We ran r²SCAN on Ba$_4$Au$_3$Sn (Pmm2, orthorhombic) and found that its interband ε2 (0.5 eV) is 40, its interband ε2 (0.75 eV) is 29, its interband ε2 (1 eV) is 22, its interband ε2 (1.25 eV) is 17, its interband ε2 (1.5 eV) is 15 and its interband ε2 (2 eV) is 9.0.
When Ti2Fe2RuIrGa2 (P-4m2) is calculated with r²SCAN, the magnetisation is 0.059 T and the spin polarisation at Fermi level is 0.0 %.
We ran r²SCAN on Sc4Ru3Al (R-3m) and found that its mean Bader charge (Sc) is 1.46 e, its mean Bader charge (Ru) is -1.76 e and its mean Bader charge (Al) is -0.58 e.
When Ca$_3$Pd$_5$Zn$_2$ (P4/mbm, tetragonal) is calculated with r²SCAN, the resistivity times mean free path along worst axis is 19.0 ×10⁻¹⁶ Ω m².
We ran r2SCAN+rVV10 on HgP$_2$ (C2/m, monoclinic) and found that its energy of formation is 0.03 eV/atom.
When indium(I) selenide (Cmcm, orthorhombic) is calculated with r2SCAN+rVV10, the volume is 26.2 Å³/atom.
We ran r2SCAN+SOC on LaIO$_5$ (C2/c, monoclinic) and found that its valence spin splitting is 0.00 meV, its valence spin splitting coefficient α is 0.00 eV Å, its conduction spin splitting is 0.00 meV and its conduction spin splitting coefficient α is 0.00 eV Å.
We ran r²SCAN on BaGe$_2$O$_2$N$_2$ (Pbcn, orthorhombic) and found that its density is 5.54 g/cm³.
We ran r²SCAN on Ca2Pd4ZnSb3 (P-4m2) and found that its colour CIELAB (L*) is 78, its colour CIELAB (a*) is -2, its colour CIELAB (b*) is 13 and its colour CIELAB (C*) is 13.
We ran r²SCAN on palladium triphosphide (Im$\bar{3}$, cubic) and found that its electrons per atom (filled shells, Pd 4d) is 9.0, its band centre from the Fermi level (filled shells, Pd 4d) is -4.53 eV, its electrons per atom (filled shells, P 3p) is 3.4 and its band centre from the Fermi level (filled shells, P 3p) is -4.80 eV.
We ran r²SCAN on Zr$_2$RuSi$_2$ (C2/m, monoclinic) and found that its volume is 16.9 Å³/atom.
When Sc4Zn3Sn (R-3m) is calculated with r²SCAN, the width of hyperbolic range is 0.00 eV and the mean interband ε2 from 800 to 2500 nm is 23.